DFT results

crystal & system & method & remark & Ge-Cl distance at the transition state (a bond that the reaction forms) [Å] & Ge-H distance at the transition state (a bond that the reaction forms) [Å] & Cl-H distance at the transition state (a bond that the reaction breaks) [Å] & Ge-Ge distance at the transition state (a bond that the reaction breaks) [Å] \\
\hline
(110)-oriented germanium in which every top surface atom carries one H atom & etch step (*Ge)(*GeH)GeCl2 + HCl(g) → (*Ge)GeCl3 + *GeH2 (HCl breaking the Ge-Ge chain bond; once the site has reacted with 1 HCl), A_cell = 1.36 nm² & r²SCAN+rVV10 & other bonds change too; the saddle covers only a later part of the step & 2.60 & 1.97 & 1.42 & 4.44 \\